{"formula": "Hf3Se", "sg": "Cmcm", "xc": "DFT-r2SCAN", "ΔE_f [eV/atom]": -0.6}
{"formula": "Al₃FeCeSi", "sg": "Cmcm, orthorhombic", "case": "non-spin-polarized", "xc": "DFT-r2SCAN", "volume [Å3/atom]": 17}